According to ωB97M-V//ωB97X-D3(BJ), the gas-phase dissociative ionization e⁻ + Te(SH) → Te + SH⁺ + 2 e⁻ (remark: not checked against measurements) has a 0 K thermochemical threshold energy of 12.65 eV.